- single Cu adatom on Cu(111) under 3% biaxial tensile strain: RPBE (remark: not checked against measurements) hopping diffusion barrier E_hop along the lowest-barrier direction 0.059 eV
- (0001) face of α-quartz (SiO2) carrying 9.7 geminal silanol groups per square nanometre, ordered monolayer of the silanetriol C11H24O3Si (O-H* + R-Si(OH)3 → O-Si(OH)2R* + H2O, R = undec-10-enyl): BEEF-vdW on rev-vdW-DF2 geometries (remark: this kind of calculation missed its lab check; the silanes aren't cross-linked; at one density or more, includes a rearrangement of the surface) grafting density σ with the lower energy per molecule (tested at 3.25 and 4.87) 3.25 molecules/nm²
- coincidence interface of tetragonal MoSi2(110) with TiN(001), matched at 6:12 surface cells, rotated by 1.7°, TiN strained by 2.7% and -3.8%: r2SCAN meta-GGA (remark: an idealized interface; the partner is strained, as a thick film wouldn't be) nearest-neighbor Mo-N distance across the interface 2.45 Å, nearest-neighbor Mo-Ti distance across the interface 2.78 Å, nearest-neighbor Si-N distance across the interface 2.71 Å, nearest-neighbor Si-Ti distance across the interface 2.65 Å
- amorphous In-Ga-Zn oxide (In:Ga:Zn = 2:2:1), O atom (bonded to 1 In and 2 Ga at 1.81 to 2.07 Å), defect-free, quenched sample 8: HSE06 on r2SCAN geometries (remark: such values missed their lab check; a learned potential made the glass) ¹⁷O NMR quadrupolar coupling parameter C_Q 5.72 MHz